First-principles data

PBE gives CdZn3STe3 in Pmm2, No. 25 a formation enthalpy of -0.49 eV/atom.

PBE predicts that stishovite (SiO2) in P42/mnm (remark: doubtful: it includes the strain energy of another functional's geometry) has a formation enthalpy of -2.52 eV/atom. Experiment gives SiO2 (P42/mnm) a formation enthalpy of -874.4 kJ/mol, or -3.0207 eV/atom (stishovite, 298 K).

PBE+D3(BJ) gives B2PSb in P3m1, No. 156 a formation enthalpy of 0.11 eV/atom.

PBEsol gives BaCd2Sb2 in Cmc21 a formation enthalpy of -0.45 eV/atom.

MACE-MPA-0 (machine-learned potential) predicts that Co2Pt5NiSi8 in Cm, No. 8 has a formation enthalpy of -0.64 eV/atom.

PBE+D3(BJ) gives HfSTe in R3m, No. 160 a formation enthalpy of -1.08 eV/atom.

PBE+U predicts that Rb3KMn2F12 in P-4m2 has a formation enthalpy of -2.92 eV/atom.

MACE-MPA-0 (machine-learned potential) gives NiRu3Si8 in Pm-3m, No. 221 a formation enthalpy of -0.32 eV/atom.

PBE gives Er6Ni2Ga in Immm a formation enthalpy of -0.39 eV/atom.

rSCAN predicts that 4H-silicon carbide in P6_3mc, No. 186 (P63mc symmetry prior to optimization) (remark: doubtful: it includes the strain energy of another functional's geometry) has a formation enthalpy of -0.36 eV/atom. In the lab, it shows a formation enthalpy of -66.6 kJ/mol (4H).

r2SCAN predicts that La7Pd3 in P6_3mc, No. 186 has a formation enthalpy of -0.54 eV/atom.

PBE+D3 predicts that Ga4P3Sb in Amm2, No. 38 (remark: doubtful: it includes the strain energy of another functional's geometry) has a formation enthalpy of -0.30 eV/atom.

PET-OMat-S (machine-learned potential) predicts that SnPtSe4 in P-3m1, No. 164 (remark: doubtful: it includes the strain energy of another functional's geometry) has a formation enthalpy of -0.35 eV/atom.

r2SCAN+D3(BJ) predicts that α-Si3N4 in P31c (remark: doubtful: it includes the strain energy of another functional's geometry) has a formation enthalpy of -1.38 eV/atom. As measured, it has a formation enthalpy of -828.9 kJ/mol (α).

WC predicts that HgZrN2 in R-3m, No. 166 has a formation enthalpy of -0.76 eV/atom.

MACE-MPA-0 (machine-learned potential) gives CeN (cerium nitride) in Fm-3m, No. 225 a formation enthalpy of -1.55 eV/atom. As measured, CeN (Fm-3m) has a formation enthalpy of -326.4 kJ/mol, or -1.6912 eV/atom (298 K).